We ran PBEsol on Al4C2SSe (I-4) and found that its Debye temperature ΘD from the average sound velocity is 586.9 K.

We ran r2SCAN on Ag6Au2As (Immm) and found that its Debye temperature ΘD from the average sound velocity is 185.9 K.